Calculated properties

chalcopyrite AgInTe<sub>2</sub>(110) surface, t<sub>film</sub> = 6.8 Å by WC => E<sub>vac</sub> − E<sub>CBM</sub> 4.3 eV
ScAl<sub>2</sub>B<sub>5</sub>N<sub>8</sub> in Cm by PET-OMat-S (machine-learned potential) => cell volume per atom 8 Å3/atom